Computed values

LDA gives ordered Hf$_{0.5}$Zr$_{0.5}$O$_{2}$ (Cmmm, No. 65) (remark: doubtful: it includes the strain energy of another functional's geometry) an energy relative to the Pban structure of 51.59 meV/atom.